Q: What does PBEsol give for In$_4$S$_4$SeTe [No. 44] (+3% shear strain between [010] and [001])?
A: The calculated band gap is 1.49 eV.

Task: estimate the r2SCAN result for RbKMg2Sb2 [P4mm].
Answer: density 3.477 g/cm³, mean distance to the nearest neighbour 3.176 Å, lattice constant a 4.854 Å, lattice constant c 8.446 Å and mean distance from the Sb site to its 4 nearest neighbours 2.925 Å

Task: estimate the HSE06 result for Ge$_3$N$_4$ [No. 220].
Answer: calculated band gap 3.48 eV

Q: What does PBEsol give for F$_6$KRhSr [No. 149] (+0.5% biaxial strain in the (11-20) plane)?
A: The lowest optical phonon at the zone centre (negative if imaginary) is -43.50 cm⁻¹, the mean electronic relative permittivity is 2.413 and the long-wavelength refractive index (mean over directions) is 1.554.

Q: What does HSE06 give for AgMg$_2$Si$_4$Sr$_2$Zn$_3$ [No. 8]?
A: The density of states within about 0.4 eV of the Fermi level is 0.197 states/eV per atom.

Q: What does DD-RSH-CAM give for Y2O2Se [P-3m1] (+3.6% biaxial strain in the (0001) plane)?
A: The calculated smallest direct gap is 4.070 eV.

Task: estimate the r2SCAN result for Al$_2$O$_7$Si$_2$ [No. 12] (remark: doubtful).
Answer: hole mass (harmonic mean over directions) 1.946 m_e

Task: estimate the PBE0-1/3 result for B$_2$O$_3$S$_3$SnZr [No. 1] (on the lattice of PbB2ZrS3O3).
Answer: calculated band gap 4.09 eV

Q: What does Stillinger-Weber (force field) give for Cd4SeTe3 [Pm]?
A: The volume is 32.3 Å³ per atom.

Q: What does AM05 give for C$_3$NbTa$_5$ [No. 8] (remark: doubtful: it includes the strain energy of another functional's geometry)?
A: The formation energy is -0.63 eV per atom.

Task: estimate the optB88-vdW result for Na2CuAs [Cmcm].
Answer: formation energy -0.43 eV per atom

Q: What does PBEsol give for GeO$_4$Ti [No. 119]?
A: The volume is 11.0 Å³ per atom.

Q: What does HLE17 give for AlAs$_3$B$_2$GaP [No. 6]?
A: The mean electron effective mass is 0.15 electron masses.

Q: What does HSE06 give for In2GaAlP4 [R3m]?
A: The calculated band gap is 1.78 eV.
Experimentally, Al0.25Ga0.25In0.5P (alloy, F-43m) has a band gap of 2.25 eV (disordered alloy, at direct-indirect crossover composition).

Task: estimate the HSE06 result for Al$_2$InN$_6$Y$_3$ [No. 12].
Answer: formation energy -1.05 eV per atom

Q: What does PBEsol give for AgCSc$_2$ [No. 166] (remark: without LO-TO splitting)?
A: The highest zone-center phonon frequency is 490 cm⁻¹.